Calculated properties

## bare TiN(100), reaction RuCpEt(CO)2 → Ru(C5H5)Et(CO)* + CO* (RuCpEt(CO)2 = dicarbonyl(cyclopentadienyl)(ethyl)ruthenium) at a full inhibitor layer of acetylacetone (enol) (bound by Hacac → C5H7O2* + ½ H2; 3.4 per nm²), 1.78 nm² cell
rev-vdW-DF2//r²SCAN+rVV10 results
remark: not checked against measurements; from a constrained structure, not a true saddle
transition-state level, with the zero of energy at the separated reactants: 3.89 eV
ΔE$_{TS}$ = E$_{TS}$(with inhibitor) − E$_{TS}$(without inhibitor), best site on each surface: 4.08 eV

## clean W(110) surface, reaction [C8H17S]* + Hf(NMe2)4 → NMe2* + [C8H17S]Hf(NMe2)3 (Hf(NMe2)4 = tetrakis(dimethylamido)hafnium) at a full inhibitor layer of 1-octanethiol (bound by OctSH → C8H17S* + ½ H2; 6.1 per nm²), less one molecule per cell,, 1.48 nm² surface unit cell, gas-phase pressure of 10 Pa
transition-state theory on r²SCAN+rVV10 results
remark: not checked against measurements; an inhibitor lifts off the surface, over an unknown barrier; from a constrained structure, not a true saddle; the final products' energy is unknown; with estimated vibrations
lg(r$_{net}$ / s⁻¹) per site, competing pathways excluded, T = 150 °C: -73.6
lg(r$_{net}$ / s⁻¹) per site, competing pathways excluded, T = 250 °C: -60.8
lg(r$_{net}$ / s⁻¹) per site, competing pathways excluded, T = 350 °C: -52.1

## a-SiO$_2$ with a surface OH coverage of 4.1 per nm², reaction RuCpEt(CO)2 → Ru(C5H5)Et(CO)* + CO (RuCpEt(CO)2 = dicarbonyl(cyclopentadienyl)(ethyl)ruthenium) at a full inhibitor layer of acetic acid (bound by AcOH + OH* → C2H3O2* + H2O; 3.4 per nm²), less one molecule per cell,, 1.45 nm² surface unit cell
HSE06-D3(BJ)//r²SCAN+rVV10 results
remark: not checked against measurements; one patch of a glass that a learned potential made; the slab has a lower form
reaction energy from the separated reactants to the adsorbed products: 1.24 eV

## clean Mo(110) surface, reaction MoCl5 → MoCl4* + Cl* at a full inhibitor layer of octylphosphonic acid (bound by OctPO3H2 → PC8H18O3* + ½ H2; 5.9 per nm²), 1.54 nm² surface unit cell, gas-phase pressure of 10 Pa
transition-state theory on optB88-vdW//r²SCAN+rVV10 results
remark: not checked against measurements; from a constrained structure, not a true saddle; the adsorbed precursor is ionized, so this holds only at about one per cell; with estimated vibrations
log10 of the rate constant from the adsorbed state in s⁻¹ at 400 °C: -52.8

## clean Ru(0001) surface, reaction [C8H17S]* + Hf(NMe2)4 → NMe2* + [C8H17S]Hf(NMe2)3 (Hf(NMe2)4 = tetrakis(dimethylamido)hafnium) at a full inhibitor layer of 1-octanethiol (bound by OctSH → C8H17S* + ½ H2; 5.7 per nm²), less one molecule per cell,, 1.57 nm² surface unit cell, gas-phase pressure of 10 Pa
transition-state theory on optB88-vdW//r²SCAN+rVV10 results
remark: not checked against measurements; from a constrained structure, not a true saddle; the final products' energy is unknown; the reference layer relaxed to a lower form; with estimated vibrations
lg(r$_{net}$ / s⁻¹) per site, competing pathways excluded, T = 150 °C: -55.0
lg(r$_{net}$ / s⁻¹) per site, competing pathways excluded, T = 250 °C: -45.8
lg(r$_{net}$ / s⁻¹) per site, competing pathways excluded, T = 350 °C: -39.5

## amorphous HfO2 with 6.7 F per nm², reaction Hf(NMe2)4 → Hf(NMe2)3* + NMe2* (Hf(NMe2)4 = tetrakis(dimethylamido)hafnium), 1.19 nm² cell, gas at 10 Pa
transition-state theory on HSE06-D3(BJ)//r²SCAN+rVV10 results
remark: r2SCAN+rVV10 missed its lab check on sticking probabilities; a lower path may exist; one patch of a glass that a learned potential made; the product can fall back, so it assumes a further step that takes 1 s; the saddle may be that of another motion; the slab has a lower form
lg(r$_{net}$ / s⁻¹) per site, competing pathways excluded, T = 150 °C: 0.2
lg(r$_{net}$ / s⁻¹) per site, competing pathways excluded, T = 250 °C: 2.9
lg(r$_{net}$ / s⁻¹) per site, competing pathways excluded, T = 350 °C: 3.2
lg(r$_{net}$ / s⁻¹) per site, competing pathways excluded, T = 450 °C: 2.7

## bare Cu(111), reaction Ru(tmm)(CO)3 → Ru(tmm)(CO)2* + CO* (Ru(tmm)(CO)3 = tricarbonyl(trimethylenemethane)ruthenium) at a full inhibitor layer of 1,3-diisopropylimidazol-2-ylidene (bound by IiPr → IiPr*; 1.3 per nm²), less one molecule per cell,, 1.48 nm² cell, gas at 10 Pa
transition-state theory on r²SCAN+rVV10 results
remark: not checked against measurements; with estimated vibrations
Arrhenius activation energy referenced to the adsorbed state at 250 °C: 0.45 eV
log₁₀ of the Arrhenius prefactor for the surface reaction starting from the adsorbed state, in s⁻¹, at 250 °C: 13.1
log10 of the rate constant from the adsorbed state in s⁻¹ at 250 °C: 8.8
log10 of the rate constant of the reverse reaction in s⁻¹ at 250 °C: 2.2
log10(r$_{fwd}$ / s⁻¹) per site at 250 °C, reverse reaction neglected: 4.2

## disordered RuO$_2$ on Ru(0001) with an OH density of 3.8 nm⁻² (ruthenium native-oxide model), reaction Ru(chd)(CO)3 → RuC9H8O3* (in which its C bonds to the surface's O; Ru(chd)(CO)3 = tricarbonyl(1,3-cyclohexadiene)ruthenium), 1.57 nm² surface unit cell, gas-phase pressure of 10 Pa
transition-state theory on rev-vdW-DF2//r²SCAN+rVV10 results
remark: this method missed its lab check on sticking probabilities; a lower, reacted state exists; its electronic state is in doubt; one patch of a glass that a learned potential made
Arrhenius activation energy referenced to the adsorbed state at 250 °C: 0.32 eV
log10 of the rate constant from the adsorbed state in s⁻¹ at 250 °C: 8.6
log10 of the rate constant of the reverse reaction in s⁻¹ at 250 °C: 7.2
log10(r$_{fwd}$ / s⁻¹) per site at 250 °C, reverse reaction neglected: 1.6

## native copper oxide modeled as Cu$_2$O(100) with 5.6 bridging OH nm⁻², reaction Ru(cymene)(chd) → C16H21Ru* + H* (by C-H scission, and then H2O leaves to the gas, taking the surface's OH with it; Ru(cymene)(chd) = (1,3-cyclohexadiene)(p-cymene)ruthenium), 1.43 nm² surface unit cell
HSE06-D3(BJ)//r²SCAN+rVV10 results
remark: not checked against measurements
reaction energy from the separated reactants to the separated products: -0.81 eV